DFT results

A (1 1 0) slab of HfTiTaPd in P4mm, No. 99 (film thickness 11.4 Å) was studied in r²SCAN+SOC (remark: doubtful: it includes the strain energy of another functional's geometry), where its surface formation energy equals 2.1 J/m2.
The (100) surface of La3Al2Sn2 in Immm (4.4 Å film) was studied in HSEsol (remark: doubtful: it includes the strain energy of another functional's geometry), where its surface formation energy equals 1.1 J/m2.
A (1 0 1) slab of V3Mo2Rh in P4/mmm, No. 123 (film thickness 5.7 Å) was studied in GGA-PBEsol, where its surface formation energy equals 3.2 J/m2.
The (110) surface of Ti2MoFe in P4/mmm (8.5 Å film) was studied in LDA (remark: doubtful: it includes the strain energy of another functional's geometry), where its surface formation energy equals 2.8 J/m2.
The (100) surface of V5Ru2 in C2/m (9.3 Å film) was studied in BLYP (remark: doubtful: it includes the strain energy of another functional's geometry), where its surface formation energy equals 2.6 J/m2.
Within r²SCAN, a (11-20) slab of Sr2AuN in R3m, No. 160 (film thickness 7.6 Å) is found to have a surface formation energy of 0.7 J/m2.
The (100) surface of YCuSb2 in P4/nmm (8.5 Å film) was studied in r²SCAN, where its surface formation energy equals 0.8 J/m2.
Within r²SCAN+rVV10, the (100) surface of NbW2 in Cmmm (9.6 Å film) (remark: doubtful: it includes the strain energy of another functional's geometry) is found to have a surface formation energy of 4.1 J/m2.
Within LDA, the (010) surface of Cu2HgSiSeTe3 in Cm (8.5 Å film) (remark: doubtful: it includes the strain energy of another functional's geometry) is found to have a surface formation energy of 0.6 J/m2.
Within LDA, the (110) surface of NbCo3Al2 in P4/mmm (7.8 Å film) (remark: doubtful: it includes the strain energy of another functional's geometry) is found to have a surface formation energy of 2.7 J/m2.
A (1 0 1) slab of CaWO4 in I41/a, No. 88 (film thickness 9.5 Å) was studied in GGA-PBEsol, where its surface formation energy equals 0.6 J/m2.
Within HSE06, a (0 1 0) slab of RbGaP in C2/m, No. 12 (film thickness 4.0 Å) is found to have a surface formation energy of 0.3 J/m2.
A (1 0 0) slab of CsRbBr2F2 in I4mm, No. 107 (film thickness 8.3 Å) was studied in HSEsol+SOC (remark: doubtful: it includes the strain energy of another functional's geometry), where its surface formation energy equals 0.2 J/m2.
Within r²SCAN, a (1 1 0) slab of Nb4Mo in I4/m, No. 87 (film thickness 5.1 Å) is found to have a surface formation energy of 2.6 J/m2.
A (0001) slab of Mn3Ge in P63/mmc, No. 194 (film thickness 4.1 Å) was studied in MACE-MPA-0 (machine-learned potential), where its surface formation energy equals 1.5 J/m2.
A (11-20) slab of CrWCN in P3m1, No. 156 (film thickness 4.2 Å) was studied in SCAN+rVV10 (remark: doubtful: it includes the strain energy of another functional's geometry), where its surface formation energy equals 3.5 J/m2.